Calculated properties

At the BEEF-vdW level, tetragonal Pt₅NiSnSi₂ (space group I4̄m2) shows a formation energy per atom of -0.53 eV per atom.
According to PBEsol, cubic TiFeCoAl (space group F4̄3m) has a formation energy per atom of -0.62 eV per atom.
According to PBEsol+SOC, Fe3Pt8 (space group C2/m) has a density of states within about 0.4 eV of the Fermi energy of 1.000 states/eV per atom, a largest atomic spin magnetic moment of 3.117 Bohr magnetons and a maximum absolute local orbital moment of 0.071 Bohr magnetons.
According to MEAM (force field), cubic Cr₃Fe (space group Pm3̄n) has a lowest ω_opt(Γ) (< 0 if imaginary) of 132.4 cm-1.
At the PET-MAD-S 1.6 (machine-learned potential) level, La4ZnAg2In (space group R-3m) shows a shear modulus (VRH average) of 12.69 GPa, a Young's modulus (Voigt–Reuss–Hill average) of 35.09 GPa, an elastic constant C11 of 71.90 GPa, an elastic constant C12 of 46.62 GPa, an elastic constant C13 of 33.36 GPa and an elastic constant C33 of 79.16 GPa.
At the LDA level, tetragonal ordered Hf₀.₅Zr₀.₅CoNiZn (space group P4̄m2) shows a density of states within about 0.2 eV of the Fermi energy of 0.761 states/eV per atom.
At the optB88-vdW level, orthorhombic PbZn₂O₃ (space group Immm) (lattice fixed to that of BaZn₂O₃) shows a bulk modulus of 100 GPa.
At the PET-OMat-S (machine-learned potential) level, monoclinic Sr₂NiPdS₄ (space group C2/m) (remark: without LO-TO splitting) shows a highest Γ-point phonon frequency of 345 cm-1.
At the rev-vdW-DF2 level, cubic Mg₂Sc₆O (space group Fm3̄m) shows a density of states within about 0.2 eV of the Fermi energy of 1.080 states/eV per atom.
At the r2SCAN level, YRh2P2 (space group P4/nmm) (-1% uniaxial strain along [001]) shows an average transverse strain of 0.362 %.
According to MACE-MPA-0+D3(BJ) (machine-learned potential), MgGeO3 (space group P21/m) (+3% uniaxial strain along [010], other dimensions held) has a ΔE vs. the undeformed cell of 8.735 meV per atom and a longitudinal stress in uniaxial tension (+) or compression (−) of 7.448 GPa.
At the r2SCAN+D3(BJ) level, triclinic HfZr₂S₂Te₃Se (space group P1) (Cm ordering, 31% unlike pairs) shows a mean atomic volume of 28.1 Å^3/atom.
According to LDA, rhombohedral BiSb₃S₃ (space group R3̄m) has a density of states within about 0.4 eV of the Fermi energy of 0.100 states/eV per atom.
At the LDA level, monoclinic ordered PbMnS₀.₅Te₁.₅ (space group C2/m) (lattice fixed to that of Pb₂Cd₂STe₃) shows a magnetization M of 1.25 μB/atom.
At the HISS level, trigonal WTa₂S₂Se₂Te₂ (space group P3m1) shows a theoretical electronic band gap of 0.00 eV.
At the AM05 level, orthorhombic CoCu₅ (space group Cmmm) (at 5 gigapascals) shows a density of states within about 0.2 eV of the Fermi energy of 0.843 states/eV per atom, a spin polarization around the Fermi energy of -63.03 % and a largest atomic spin magnetic moment of 1.150 Bohr magnetons.